r²SCAN gives tetragonal Pt5SeY3 [P4/nmm, No. 129] a net magnetization of 0.00 μB/atom.
r²SCAN gives trigonal GaNi2TcTi2 [P-3m1, No. 164] a net magnetization of 0.00 μB/atom.
r²SCAN gives monoclinic dialuminium titanium pentaoxide [C2/m, No. 12] a net magnetization of 0.00 μB/atom.
HSE06 gives orthorhombic Ba3FHfO8ScZr [Imma, No. 74] a net magnetization of 0.00 μB/atom.